With PET-OMat-S (machine-learned potential), we obtain for tetragonal Hf2Zr2NbN5 (#139) (+1% (110) biaxial strain) a volume of 11.9 Å³/atom.